Computed values

Within DFT-r2SCAN, AuIr₃La₂Si₄ (P4̄m2) is found to have a principal EFG component V_zz at the Au site of 8.53 ×10²¹ V/m² and an Au-site field-gradient asymmetry parameter of 0.00.

K2HgCl4·H2O (Pbam) was studied in DFT-r2SCAN, where its principal EFG component V_zz at the Hg site equals -35.5 ×10²¹ V/m², its Hg-site field-gradient asymmetry parameter equals 0.16, its magnitude of e²qQ/h at the Hg site equals 332 MHz and its highest-frequency Hg NQR line equals 167 MHz.

AlCuCaSr (R3m) was studied in r2SCAN+rVV10, where its principal EFG component V_zz at the Sr site equals -0.80 ×10²¹ V/m², its Sr-site field-gradient asymmetry parameter equals 0.00, its magnitude of e²qQ/h at the Sr site equals 5.87 MHz, its highest-frequency Sr NQR line equals 0.978 MHz, its principal EFG component V_zz at the Ca site equals 0.79 ×10²¹ V/m² and its Ca-site field-gradient asymmetry parameter equals 0.00.

Ag3AuSeS (I213) was studied in DFT-r2SCAN, where its principal EFG component V_zz at the Au site equals -43.0 ×10²¹ V/m², its Au-site field-gradient asymmetry parameter equals 0.00, its magnitude of e²qQ/h at the Au site equals 568 MHz and its highest-frequency Au NQR line equals 284 MHz.

Within DFT-r2SCAN, CuIrY (Imma) is found to have a principal EFG component V_zz at the Ir site of -32.6 ×10²¹ V/m², an Ir-site field-gradient asymmetry parameter of 0.50, a magnitude of e²qQ/h at the Ir site of 644 MHz and a highest-frequency Ir NQR line of 335 MHz.

Within DFT-r2SCAN, Sn₂Pt₄La (I4/mcm) is found to have a principal EFG component V_zz at the Pt site of -11.4 ×10²¹ V/m² and a Pt-site field-gradient asymmetry parameter of 0.99.

PtCaGeSi (Cmcm) was studied in DFT-r2SCAN, where its principal EFG component V_zz at the Pt site equals -3.94 ×10²¹ V/m² and its Pt-site field-gradient asymmetry parameter equals 0.18.

Within DFT-r2SCAN, NiAu (P4/nmm) is found to have a principal EFG component V_zz at the Au site of 2.33 ×10²¹ V/m² and an Au-site field-gradient asymmetry parameter of 0.00.

Within DFT-r2SCAN, Au₂Rh₂Ca₅ (Cmce) is found to have a principal EFG component V_zz at the Au site of -3.85 ×10²¹ V/m², an Au-site field-gradient asymmetry parameter of 0.87, a magnitude of e²qQ/h at the Au site of 50.9 MHz and a highest-frequency Au NQR line of 28.5 MHz.

Within r2SCAN+rVV10, IrRhSr₆ (Amm2) is found to have a principal EFG component V_zz at the Ir site of -5.11 ×10²¹ V/m², an Ir-site field-gradient asymmetry parameter of 0.48, a magnitude of e²qQ/h at the Ir site of 101 MHz and a highest-frequency Ir NQR line of 52.3 MHz.

Nb3AuC2 (P63/mmc) was studied in DFT-r2SCAN, where its principal EFG component V_zz at the Au site equals -30.5 ×10²¹ V/m², its Au-site field-gradient asymmetry parameter equals 0.00, its magnitude of e²qQ/h at the Au site equals 404 MHz and its highest-frequency Au NQR line equals 202 MHz.

Within DFT-r2SCAN, Sr2Rh3IrGa4 (P-4m2) is found to have a principal EFG component V_zz at the Ir site of 25.4 ×10²¹ V/m² and an Ir-site field-gradient asymmetry parameter of 0.00.

PtPdNiCo (I4̄m2) was studied in DFT-r2SCAN, where its principal EFG component V_zz at the Pt site equals 5.74 ×10²¹ V/m² and its Pt-site field-gradient asymmetry parameter equals 0.00.

Within DFT-r2SCAN, Al₂AuTi₂ (P4/mbm) is found to have a principal EFG component V_zz at the Au site of -0.04 ×10²¹ V/m².

Au₂Pt₈Ni (C2/m) was studied in DFT-r2SCAN, where its principal EFG component V_zz at the Au site equals -2.39 ×10²¹ V/m² and its Au-site field-gradient asymmetry parameter equals 0.71.

Within DFT-r2SCAN, CuIr₂Mg₃Y₃ (P6̄2m) is found to have a principal EFG component V_zz at the Ir site of 15.9 ×10²¹ V/m², an Ir-site field-gradient asymmetry parameter of 0.00, a magnitude of e²qQ/h at the Ir site of 314 MHz and a highest-frequency Ir NQR line of 157 MHz.

Within DFT-r2SCAN, IrCaSr₃O₆ (R3̄c) is found to have a principal EFG component V_zz at the Ir site of -28.7 ×10²¹ V/m², an Ir-site field-gradient asymmetry parameter of 0.37, a magnitude of e²qQ/h at the Ir site of 565 MHz and a highest-frequency Ir NQR line of 289 MHz.

V2Os2Al (I4/mmm) was studied in DFT-r2SCAN, where its principal EFG component V_zz at the Os site equals -3.90 ×10²¹ V/m² and its Os-site field-gradient asymmetry parameter equals 0.00.

Gd2MgIrO6 (P21/c) was studied in DFT-r2SCAN, where its principal EFG component V_zz at the Ir site equals -28.5 ×10²¹ V/m², its Ir-site field-gradient asymmetry parameter equals 0.20, its magnitude of e²qQ/h at the Ir site equals 561 MHz and its highest-frequency Ir NQR line equals 283 MHz.

Within DFT-r2SCAN, PdCa₆Sr₂ (Fm3̄m) is found to have a principal EFG component V_zz at the Sr site of 0.00 ×10²¹ V/m², a principal EFG component V_zz at the Ca site of -1.93 ×10²¹ V/m², a Ca-site field-gradient asymmetry parameter of 0.00, a magnitude of e²qQ/h at the Ca site of 1.91 MHz, a highest-frequency Ca NQR line of 0.409 MHz and a principal EFG component V_zz at the Pd site of 0.00 ×10²¹ V/m².

Within r2SCAN+rVV10, HgCs₂O₂ (I4/mmm) is found to have a principal EFG component V_zz at the Hg site of -81.8 ×10²¹ V/m² and a Hg-site field-gradient asymmetry parameter of 0.00.

RbAu(IO3)4 (C2) was studied in DFT-r2SCAN, where its principal EFG component V_zz at the Au site equals 13.4 ×10²¹ V/m² and its Au-site field-gradient asymmetry parameter equals 0.18.

Y2Pt2In3 (C2/m) was studied in DFT-r2SCAN, where its principal EFG component V_zz at the Pt site equals 6.68 ×10²¹ V/m² and its Pt-site field-gradient asymmetry parameter equals 0.67.

Within DFT-r2SCAN, ZnPt₂CoSc₄ (R3̄m) is found to have a principal EFG component V_zz at the Pt site of -1.23 ×10²¹ V/m² and a Pt-site field-gradient asymmetry parameter of 0.37.